Calculated properties

Compound	Case	Method	Remark	Result
amorphous SiO2 surface with 4.1 OH groups per nm²	band of the O-H stretch of hydrogen-bonded OH bonded to Si (the 3rd highest in wavenumber of 3 such; one mode per cell) at the reacting site after the step O-H* + SiMe3(NEt2) → O-SiMe2(NEt2)* + CH4, supercell cross-section 1.5 nm²	DFT-PBEsol	not checked against measurements; one small patch, and a learned potential made the glass; the product may have lower forms	absolute IR intensity A per cell (E-field perpendicular to the surface) 430 km/mol
amorphous HfO2 with 6.7 OH per nm², then with OH replaced by Br at 6.7 per nm²	recoil ejection of HfBr3 from the surface, outward normal recoil on the HfBr3 moiety as a whole, bridging ligands shared with neighbours included, surface coordination 2 Hf-O/1 Br-Hf, Hf 2.07 Å down from the highest atom, 1.19 nm² surface cell, 0 K	DFT (r2SCAN)	a learned potential made the glass	average Hf-O bond length to the surface before the kick 2.06 angstrom; Br–Hf bond length to the surface before the recoil 2.75 angstrom; average length of the Hf-Br bonds within the group before the kick 2.54 angstrom; initial net Bader charge of the group 0.60 e; Bader partial charge on the recoil hafnium atom before it is kicked 2.33 e; average Bader charge on the bonded Hf neighbours prior to recoil 2.49 e